transition-state theory on optB88-vdW//r2SCAN+rVV10 predicts that bis(tert-butylimido)bis(dimethylamido)molybdenum adsorbed on a full inhibitor layer of acetic acid (bound by AcOH + NH2* → C2H3O2* + NH3; 4.3 per nm²) on amorphous Si3N4 surface with 4.3 NH2 nm⁻² and 4.3 NH nm⁻² (in-plane cell area 1.16 nm²) (remark: not checked against measurements; crowded by its periodic images; one patch of a glass that a learned potential made; the slab has a lower form; with estimated vibrations) has an Arrhenius activation energy of molecular desorption at 250 °C of 1.16 eV, a common logarithm of k_des in s⁻¹ for the molecularly adsorbed species leaving intact at 150 °C of 5.9, a common logarithm of k_des in s⁻¹ for the molecularly adsorbed species leaving intact at 250 °C of 8.5 and a common logarithm of k_des in s⁻¹ for the molecularly adsorbed species leaving intact at 350 °C of 10.3.
transition-state theory on rev-vdW-DF2//r2SCAN+rVV10 predicts that MoCl5 adsorbed on a full inhibitor layer of butylphosphonic acid (bound by BuPO3H2 + OH* → PC4H10O3* + H2O; 3.4 per nm²), less one molecule per cell, on amorphous TiO2 surface bearing 4.1 OH groups per nm² (in-plane cell area 1.46 nm²) (remark: not checked against measurements; one patch of a glass that a learned potential made; the reference layer relaxed to a lower form; with estimated vibrations) has an Arrhenius activation energy of molecular desorption at 400 °C of 0.99 eV, a common logarithm of k_des in s⁻¹ for the molecularly adsorbed species leaving intact at 250 °C of 9.0, a common logarithm of k_des in s⁻¹ for the molecularly adsorbed species leaving intact at 400 °C of 11.1 and a common logarithm of k_des in s⁻¹ for the molecularly adsorbed species leaving intact at 550 °C of 12.5.
transition-state theory on r2SCAN+rVV10 predicts that tetrakis(dimethylamido)hafnium adsorbed on a full inhibitor layer of pyrrole (bound by pyrrole → C4H4N* + ½ H2; 4.7 per nm²) on clean tungsten (110) surface (in-plane cell area 1.48 nm²) (remark: not checked against measurements; with estimated vibrations) has an Arrhenius activation energy of molecular desorption at 250 °C of 1.00 eV, a log10(A_des / s⁻¹) for molecular desorption at 250 °C of 19.1, a common logarithm of k_des in s⁻¹ for the molecularly adsorbed species leaving intact at 150 °C of 7.1, a common logarithm of k_des in s⁻¹ for the molecularly adsorbed species leaving intact at 250 °C of 9.4 and a common logarithm of k_des in s⁻¹ for the molecularly adsorbed species leaving intact at 350 °C of 11.0.
transition-state theory on r2SCAN+rVV10 gives MoO2Cl2 adsorbed on a full inhibitor layer of aniline (bound by aniline → aniline*; 1.8 per nm²) on clean platinum (111) surface (in-plane cell area 1.67 nm²) (remark: not checked against measurements; with estimated vibrations) an Arrhenius activation energy of molecular desorption at 400 °C of 1.41 eV, a log10(A_des / s⁻¹) for molecular desorption at 400 °C of 17.4, a common logarithm of k_des in s⁻¹ for the molecularly adsorbed species leaving intact at 250 °C of 3.7, a common logarithm of k_des in s⁻¹ for the molecularly adsorbed species leaving intact at 400 °C of 6.8 and a common logarithm of k_des in s⁻¹ for the molecularly adsorbed species leaving intact at 550 °C of 8.7.
transition-state theory on r2SCAN+rVV10 predicts that RuO4 adsorbed on a full inhibitor layer of 1,2,4-triazole (bound by triazole → C2H3N3*; 3.8 per nm²), less one molecule per cell, on clean ruthenium (0001) surface (in-plane cell area 1.57 nm²) (remark: not checked against measurements; with estimated vibrations) has an Arrhenius activation energy of molecular desorption at 250 °C of 4.01 eV, a log10(A_des / s⁻¹) for molecular desorption at 250 °C of 17.7, a common logarithm of k_des in s⁻¹ for the molecularly adsorbed species leaving intact at 150 °C of -30.0, a common logarithm of k_des in s⁻¹ for the molecularly adsorbed species leaving intact at 250 °C of -20.9 and a common logarithm of k_des in s⁻¹ for the molecularly adsorbed species leaving intact at 350 °C of -14.7.
transition-state theory on r2SCAN+rVV10 predicts that tetrakis(dimethylamido)hafnium adsorbed on a full inhibitor layer of butyltrihydroxysilane (bound by Si(nBu)(OH)3 + H* → SiC4H11O2* + H2O; 2.8 per nm²), less one molecule per cell, on amorphous SiO2 surface bearing 4.1 OH groups per nm² (in-plane cell area 1.45 nm²) (remark: not checked against measurements; a better pose may have been missed; one patch of a glass that a learned potential made; the slab has a lower form; with estimated vibrations) has an Arrhenius activation energy of molecular desorption at 250 °C of 1.01 eV, a log10(A_des / s⁻¹) for molecular desorption at 250 °C of 22.3, a common logarithm of k_des in s⁻¹ for the molecularly adsorbed species leaving intact at 150 °C of 10.2 and a common logarithm of k_des in s⁻¹ for the molecularly adsorbed species leaving intact at 250 °C of 12.6.
transition-state theory on rev-vdW-DF2//r2SCAN+rVV10 gives MoCl5 adsorbed on a full inhibitor layer of benzotriazole (bound by benzotriazole → C6H4N3* + ½ H2; 5.0 per nm²) on bare (100) face of TiN (in-plane cell area 1.78 nm²) (remark: not checked against measurements; its electronic state is in doubt; the adsorbed precursor is ionized, so this holds only at about one per cell; with estimated vibrations) an Arrhenius activation energy of molecular desorption at 400 °C of 0.82 eV, a common logarithm of k_des in s⁻¹ for the molecularly adsorbed species leaving intact at 250 °C of 8.9, a common logarithm of k_des in s⁻¹ for the molecularly adsorbed species leaving intact at 400 °C of 10.7 and a common logarithm of k_des in s⁻¹ for the molecularly adsorbed species leaving intact at 550 °C of 11.8.
transition-state theory on ωB97M-V//r2SCAN+rVV10 gives Mo(CO)6 adsorbed on a full inhibitor layer of benzenethiol (bound by PhSH + OH* → C6H5S* + H2O; 2.7 per nm²) on amorphous Al2O3 surface bearing 7.2 OH groups per nm² (in-plane cell area 1.11 nm²) (remark: not checked against measurements; one patch of a glass that a learned potential made; the slab has a lower form; with estimated vibrations) an Arrhenius activation energy of molecular desorption at 250 °C of 0.80 eV, a common logarithm of k_des in s⁻¹ for the molecularly adsorbed species leaving intact at 150 °C of 6.9, a common logarithm of k_des in s⁻¹ for the molecularly adsorbed species leaving intact at 250 °C of 8.8 and a common logarithm of k_des in s⁻¹ for the molecularly adsorbed species leaving intact at 350 °C of 10.0.